DFT results

Formula; Symmetry; Theory; Remark; Mixing energy relative to SnSb3 and SnAs3 in the Pmm2 structure [meV per atom]
ordered SnSb1.5As1.5; Fmm2; hybrid DFT (HSE06); doubtful: the cell and its end members may not have kept one structure; -12.18